{"formula": "cerium-doped Hf0.5Zr0.5O2 in the polar Pca2_1 phase, Ce on 12.5% of cation sites", "case": "clamped to the polar phase's (001) plane at +2% biaxial strain, in its own lowest orientation, one quasi-random Hf14Zr14Ce4O64 cell", "xc": "r²SCAN+rVV10", "effective coordination number of Ce": 6.7, "mean bond length of Ce [Å]": 2.282, "effective coordination number of Hf": 6.6, "mean bond length of Hf [Å]": 2.143, "effective coordination number of Zr": 6.6, "mean bond length of Zr [Å]": 2.155}